According to RPBE on r2SCAN+rVV10 geometries, a Pca2_1 Hf0.5Zr0.5O2(111) ferroelectric capacitor with Ir(111) electrodes under short-circuit boundary conditions (6 cation planes thick, ordered alloy, fcc Ir strained to fit the film, abrupt single-domain model, polarization counted from cubic fluorite, with 1/2 O added for each outermost cation at its top interface, polarized away from the top interface) (remark: not checked against measurements) has a ΔΦ_Bn (top interface, vs. stoichiometric interface) of 0.69 eV.

According to rev-vdW-DF2 + harmonic transition-state theory, outdiffusion of atomic oxygen at the silicon/titanium-terminated Ti5Si3(0001) surface (4.2 O/nm² adlayer (2/cell), weakest-bound atom, 2.15–4.3 Å deep → subsurface ≤ 2.15 Å deep, most stable site of each range, rest on the surface) (remark: not checked against measurements; run without spin, though it may be magnetic) has a log₁₀[k(200 °C)/s⁻¹] of -19.2, a log₁₀[k(300 °C)/s⁻¹] of -13.6 and a log₁₀[k(400 °C)/s⁻¹] of -9.7.

At the HISS level, H interstitial in amorphous In-Ga-Zn-O (In:Ga:Zn = 1:3:6) (model 3 (154 atoms/cell), Fermi level at E_C, reservoir ½H2) (remark: a learned potential made the glass; not checked against measurements; includes a lasting rearrangement of the glass) shows a defect formation energy at the lowest-energy site (q = -1, OH beside two trapped electrons) of 0.31 eV.

At the r2SCAN+rVV10 level, a surface In atom (bonded to 3 P, and to N of the adsorbate; 0.2 Å below the adsorbate-free surface's top heavy atom; one of 2 alike) beside reacted Sn(NMe2)4 (split into C6H18N3Sn (on In) and C2H6N (on P)) on pristine InP(110) (at a coverage of 0.68/nm²) (remark: other products may be lower) shows a shortest In–P bond length of 2.53 Å, a d_max(In–P) of 2.58 Å and an In(surface)-N(adsorbate) bond distance of 2.23 Å.

According to DFT-HSE06, the point defect Rh(Ga) in wurtzite gallium nitride (charge 0, spin 1, about C3v symmetry, nucleus: N with 4 Ga at 1.94 to 1.95 Å, 4.93 Å from the atom with the most spin, mean of 6 alike) has a principal component of A(¹⁴N) with the smallest absolute value of 1.55 MHz, a ¹⁴N principal hyperfine coupling constant (middle by magnitude) of 1.56 MHz, an A(¹⁴N) principal value (largest in magnitude) of 2.50 MHz and a core-polarization contribution to the ¹⁴N isotropic hyperfine coupling constant of -0.25 MHz.

According to harmonic transition-state theory on rev-vdW-DF2, the reaction Al(N(CH3)2)3* → Al(N(CH3)2)2* + N(CH3)2* on Al-terminated RuAl(100) precovered with 11.2 F per nm² (1.61 nm² cell) (remark: this method missed its lab check on clean surfaces' barriers; the layer rearranges into a higher form than its reference, and a lower one may exist; the barrier may be too high, as the path starts above the reactants' lowest state; the search may have missed a lower arrangement of the layer; may be too fast, as any rise to the separated fragments isn't counted) has a log10(k_1/s⁻¹), forward step, T = 200 °C of 2.5, a log10(k_1/s⁻¹), forward step, T = 300 °C of 4.8 and a log10(k_1/s⁻¹), forward step, T = 400 °C of 6.3.

At the PBEsol at r2SCAN's lattice level, Va(P)-H(i) in zincblende gallium phosphide (q = 0, C2v) (remark: the cell may be too small; may depend on the cell's size and k-points) shows an average distance between the defect H atom and 2 neighboring Ga atoms of 1.843 Å.

At the HSE06 ΔSCF level, a Ge atom (bonded to 2 Si at 2.40 to 2.41 Å and 2 Ge at 2.43 to 2.44 Å; 3.9 Å from the defect's centre; 4.9 Å into the Si0.5Ge0.5 from the interface) at a Si vacancy (charge -1; spin moment 1 μB; 2.1 Å into the Si0.5Ge0.5 from the interface) in a stack of pseudomorphic Si0.5Ge0.5/Si(001) (remark: atoms' shifts narrowly missed their lab check; one small model of the interface; the mean of any spin-split line) shows a ΔE_B(Ge 2p) with respect to the mean E_B inside the Si0.5Ge0.5 without the defect of -0.28 eV.

At the RPBE-D3(0) on r2SCAN+rVV10 geometries level, a single P atom on a pristine freestanding 1H-MoS2 monolayer (at the transition state for permeation) shows a total magnetic moment of 1 μB.

At the transition-state theory on r2SCAN+rVV10 level, a single molybdenum adatom at the B-type step edge, with its triangular microfacet, on osmium (0001) (remark: this method missed its lab check on barriers; the prefactor is assumed, and may be tenfold off) shows a single-path rate of adatom descent at the step via atomic exchange at 25 °C of 2.1e-06 s⁻¹, a single-path rate of adatom descent at the step via atomic exchange at 100 °C of 0.0095 s⁻¹, a single-path rate of adatom descent at the step via atomic exchange at 250 °C of 140 s⁻¹ and a single-path rate of adatom descent at the step via atomic exchange at 400 °C of 28000 s⁻¹.

According to DFT-r2SCAN, the Ti adatom on Si/Ti-terminated C54 TiSi2(100) (ideal cut, with a the shortest axis and c the longest) (remark: not checked against measurements; a lower path may exist; may depend on the cell's size; uses lower magnetic states in which it wasn't relaxed; this ideal face wouldn't be stable in equilibrium; the path runs obliquely to this direction) has a Vineyard prefactor for hopping across [0-11] of 220 THz and a size of the imaginary frequency along the reaction coordinate at the transition state, jump across [0-11] of 2.5 THz.

According to HISS, the point defect Zr(Cd) in zincblende cadmium telluride (spin magnetic moments of 0 and 1 μB in charge states +2 and +1, respectively) (remark: such values missed their lab check) has a vertical transition energy for radiative electron capture, initial charge state +2 of 0.72 eV, a vertical photoionisation energy for electron release from charge state +1 of 1.31 eV, a vertical emission energy for radiative hole capture at charge state +1 of 0.54 eV and a vertical photoionisation energy for hole release from charge state +2 of 1.13 eV.

At the r2SCAN ΔSCF on r2SCAN+rVV10 geometries level, a C atom (in C4H12N, which has no bond to the surface; bonded to 2 H, N and C; one of 2 alike) of reacted HNEt2 (turned into C4H12N (with H from the slab, with no bond to the surface)) on hydroxylated α-quartz SiO2(0001) (9.7 geminal OH/nm²) (at a coverage of 0.70/nm²) (remark: its lab check passed, but had no case like this; other products may be lower) shows a BE(C 1s) relative to E_vac of the surface prior to adsorption (single-line experimental calibration) of 292.45 eV.

At the rev-vdW-DF2 level, subsurface interstitial F under the Sc-terminated ScSi(010) surface (axes c < a < b, the most weakly bound atom of an adsorbed layer of 10.3 F atoms/nm² (6 per cell), with the others left on the surface, most stable site up to 2.15 Å deep) (remark: metastable, as a structure with another adatom moved lies lower) shows a maximum displacement of a substrate atom due to all F atoms in the supercell of 2.01 Å and a substrate deformation energy per supercell caused by all its F atoms of 6.67 eV.

At the LC-ωPBE-D3(BJ)/SMD//B3LYP-D4 with no outer waters level, the aqueous conversion of [Ge(C2H2O3)(OH)4]²⁻ (octahedral, singlet, ligand bound by 1 alcohol O and 1 carboxyl O) to [Ge(C2H2O3)(OH)4]²⁻ (trigonal bipyramidal, singlet, ligand bound by 1 alcohol O) (ligand, in any protonation state: glycolate) (remark: not checked against measurements) shows a change in standard Gibbs free energy at 25 °C of 12.1 kJ mol⁻¹.

At the DFT-HSE06 level, B(Ga)-Va(As) in zincblende gallium arsenide (charge 0, spin 1/2, about Cs symmetry, nucleus: B with 3 As at 2.06 to 2.07 Å, part of the defect and with the most spin) (remark: this charge is never the stable one) shows a ¹¹B quadrupolar coupling constant C_Q of 0.26 MHz, a quadrupole asymmetry parameter of 0.08, a N↑ − N↓ in the atom's Voronoi cell of 0.612 electrons, a s-projected spin magnetization within the atom's PAW sphere of 0.035 electrons and an integrated p spin density inside the atomic PAW sphere of 0.250 electrons.

At the optB88-vdW//rev-vdW-DF2 level, SiH2Cl2(a) → SiH2Cl(a) + Cl(a) on Si-terminated t-WSi2(112) predosed to a coverage of 6.4 Br atoms/nm² (in-plane cell area 1.24 nm²) (remark: not checked against measurements; the surface itself rearranges; an adsorbed state may be short-lived; the layer rearranges into a higher form than its reference, and a lower one may exist; the layer has a lower arrangement that the search missed) shows a ΔE of reaction with adsorbates at infinite separation of -0.02 eV.

At the DFT-HSE06 level, N on O's site next to Sr on Hf's site in HfZrO4 (Pc) (polar orthorhombic phase, Hf and Zr in alternate (001) planes, charge 0, spin 1/2, on the O site with 2 Hf and 1 Zr at a mean 2.11 Å, about C1 symmetry, nucleus: O with 1 N at 1.38 Å, 2 Zr at 2.26 to 2.35 Å and 2 Hf at 2.37 to 2.64 Å, 1.38 Å from the atom with the most spin) shows an isotropic part of the ¹⁷O hyperfine tensor of -15.0 MHz, a uniaxial hyperfine constant b of the oxygen-17 nucleus (A∥ = a + 2b) of -27.5 MHz, a ¹⁷O quadrupolar coupling constant C_Q of -11.5 MHz, a quadrupole asymmetry parameter of 0.47, a N↑ − N↓ in the atom's Voronoi cell of 0.150 electrons and a s-projected spin magnetization within the atom's PAW sphere of 0.002 electrons.

According to DFT-r2SCAN, a recoiling Al atom in AlAs (F-43m) (bonded to 4 As, 144-atom cell at 0 K, kicked along [-1 0.15 0.55], 46° from pointing at a bonded neighbour, on a line that passes 1.1 Å from the As atom 4.6 Å ahead, one trajectory after a recoil of 29.7 eV) (remark: not checked against measurements) has a stored defect energy after relaxation of 11.86 eV.

At the DD-PBE0 on HSE06 geometries level, Hf on Al's site next to a vacancy of Al in α-Al2O3 (R-3c) (charge -1, spin 1/2, about C1 symmetry, nucleus: Al with 6 O at 1.88 to 1.94 Å, part of the defect, 3.66 Å from the atom with the most spin) (remark: the isotropic part lacks core polarization) shows an isotropic component of the aluminum-27 hyperfine interaction of -0.33 MHz and a ²⁷Al dipolar hyperfine coupling b (A_∥ = a_iso + 2b) of 0.39 MHz.

At the r2SCAN+rVV10//rev-vdW-DF2 level, the reaction Ni(acac)2* → Ni(CH3C(O)CHC(CH2)O)(acac)* + H* on Al-terminated NiAl(100) (acac: acetylacetonate) (remark: the same calculation in rev-vdW-DF2 missed its lab check) shows an activation energy from the adsorbed reactant of 0.96 eV and a saddle-point energy with respect to the gaseous reactant of -6.07 eV.

At the G0W0@ωB97X-D3(BJ)//ωB97X-D3(BJ) level, gaseous InEt2Cl (name: chlorodiethylindium) shows a binding energy of occupied level 1, counted from the highest, with levels of like energy grouped of 9.3 eV.

According to r2SCAN+rVV10, a single niobium adatom on a bare TiC(100) surface (remark: this method missed its lab check on metal adatoms) has an adatom adsorption energy E_ads (gas-phase atom as zero, negative if bound) of -4.439 eV.

At the HISS level, an As dangling bond (backed by one As, one Ga and one In) with added Cl near the interface of Al2O3 on As-terminated In0.5Ga0.5As(001) (in In0.5Ga0.5As, 1.3 Å from the lower As-terminated In0.5Ga0.5As(001)/Al2O3 interface (no. 2)) (remark: one site in one model; a metastable level in HSE06; a lower structure may be missing; the passivant also bonds to other atoms; a nearby site is lower; a lower state of another sort isn't counted; the carrier is trapped on other atoms nearby; the same calculation in HSE06 missed its lab check) shows a (+1/0) charge transition level above the VBM of In0.5Ga0.5As of 0.22 eV.